Simulation summary

1. (NH4)2Pt(C2O4)2·2H2O (P21/c): r2SCAN+rVV10 average volume per atom 9.1 Å^3/atom
2. Rb2RuO4 (Pnma): r2SCAN V_zz(Ru) 0.77 ×10²¹ V/m², asymmetry parameter of the electric field gradient at Ru 0.19, Ru NQCC (absolute value) 8.54 MHz, Ru NQR frequency ν_NQR (highest line) 2.55 MHz
3. BaMg2Zn (R3m): r2SCAN interband part of Im ε(ω) at a photon energy of 3 eV 7.7, interband part of Im ε(ω) at a photon energy of 5 eV 2.7
4. HfNb2As (Cmcm): r2SCAN mean Hf Bader volume 16.4 Å^3, mean Nb Bader volume 18.5 Å^3, mean As Bader volume 20.0 Å^3
5. AuGaBr5 (C2/c): r2SCAN+rVV10 distance between the nearest gallium and bromine atoms 2.28 angstrom, distance between the nearest gold and bromine atoms 2.48 angstrom
6. Ba8CuIn2 (C2/m): r2SCAN distance between the nearest barium and copper atoms 3.44 angstrom, distance between the nearest barium and indium atoms 3.56 angstrom
7. Sc6FeRh5 (Immm): r2SCAN V_zz(Fe) -0.83 ×10²¹ V/m², asymmetry parameter of the electric field gradient at Fe 0.31
8. YGa2Sb (P4/mmm): r2SCAN (remark: metallic, and in good metals electrons carry most of the heat) B/G ratio 1.93, v_l 4.12 km s⁻¹, transverse wave speed c_T 2.28 km s⁻¹, mean sound velocity v_m 2.54 km s⁻¹, θ_D 270 K, minimum phonon thermal conductivity 0.62 W/(m·K)